When a GeSb2Se4(11-20) slab (space group R3m) is calculated with r²SCAN+rVV10, the surface energy σ is 0.47 J m-2. We ran r²SCAN+rVV10 on ScKTe2 (space group R-3m) and found that its D_calc is 4.40 g/cm^3, its energy relative to competing phases is -84 meV per atom and its E_coh is 4.01 eV atom⁻¹. When BaHgS2 (space group Pmc21) is calculated with r²SCAN+rVV10, the E_f is -1.40 eV atom⁻¹. When a phosphorus oxynitride(101) slab (space group I212121) is calculated with r2SCAN, the surface energy σ is 1.26 J m-2.